First-principles data

crystal	functional	ideal work of separation (W_sep) [J m⁻²]	shortest distance across the interface [Å]	interface dipole potential step ΔV [eV]
orthorhombic Sb2Se3(100) covered by cubic RbBr(110)	r2SCAN+rVV10	0.188	3.26	-0.422